Computed values

Calculations on a free-standing 2.29 nm thick (110) film of Rh (space group Fm-3m) (17 atomic layers) with r2SCAN (remark: not checked against measurements; magnetic here, unlike the bulk, perhaps spuriously) yield a formation energy per atom relative to the parent bulk crystal at 0 K of 0.194 eV per atom and an energy relative to bulk, normalised to the nominal surface area (T = 0 K) of 2.58 J/m².

Calculations on a free-standing 1.53 nm diameter [110] nanowire of cubic Al1 Ir1 (space group Pm-3m, No. 221) (modeled as a periodic Al29Ir29 cell of 58 atoms) with r2SCAN (remark: not checked against measurements; magnetic here, unlike the bulk, perhaps spuriously) yield a formation energy per atom relative to the parent bulk crystal at 0 K of 0.601 eV per atom and an energy relative to bulk, normalised to the nominal surface area (T = 0 K) of 2.75 J/m².

Calculations on a free-standing 3.03 nm thick (110) film of Cu (space group Fm-3m) (24 atomic layers) with r2SCAN (remark: not checked against measurements) yield a formation energy per atom relative to the parent bulk crystal at 0 K of 0.084 eV per atom and an energy relative to bulk, normalised to the nominal surface area (T = 0 K) of 1.79 J/m².

Calculations on a free-standing 0.55 nm thick (0001) film of hexagonal Pd2 Si1 (space group P-62m, No. 189) (3-atomic-layer slab, Pd/Si termination on both sides, each cut 1.75 Å above the adjacent Pd/Si layer) with r2SCAN (remark: not checked against measurements) yield an excess energy with respect to bulk at 0 K with diamond-cubic silicon as the reference for surplus atoms of 0.487 eV per atom and a 0 K surface excess energy per nominal area with a diamond-cubic silicon reservoir for off-stoichiometric atoms of 1.50 J/m².

With PBEsol on rescaled r²SCAN geometries, we obtain for a free-standing 0.57 nm diameter [111] nanowire of cubic Al1 Rh1 (space group Pm-3m, No. 221) (modeled as a periodic Al5Rh5 cell of 10 atoms) (remark: not checked against measurements) a formation energy per atom relative to the parent bulk crystal at 0 K of 1.515 eV per atom and an energy relative to bulk, normalised to the nominal surface area (T = 0 K) of 2.63 J/m².

With r2SCAN, we obtain for a free-standing 0.75 nm thick (110) film of CoSi2 (space group Fm-3m) (4 atomic layers) (remark: not checked against measurements) a formation energy per atom relative to the parent bulk crystal at 0 K of 0.404 eV per atom and an energy relative to bulk, normalised to the nominal surface area (T = 0 K) of 1.94 J/m².

With r2SCAN, we obtain for a free-standing 1.26 nm diameter [100] nanowire of cubic Mo (space group Im-3m, No. 229) (25 atoms per unit cell) (remark: not checked against measurements) a formation energy per atom relative to the parent bulk crystal at 0 K of 1.012 eV per atom and an energy relative to bulk, normalised to the nominal surface area (T = 0 K) of 3.25 J/m².

With RPBE on rescaled r²SCAN geometries, we obtain for a free-standing 0.65 nm thick (112) film of TaP (space group I41md) (6 atomic layers, unlike faces with the top one Ta-terminated) (remark: not checked against measurements) a formation energy per atom relative to the parent bulk crystal at 0 K of 0.629 eV per atom and an energy relative to bulk, normalised to the nominal surface area (T = 0 K) of 2.06 J/m².